Calculated properties

Formula, Space group, Method, Formation energy [eV/atom]
SnGe2S6, C2/c, PBEsol, -0.31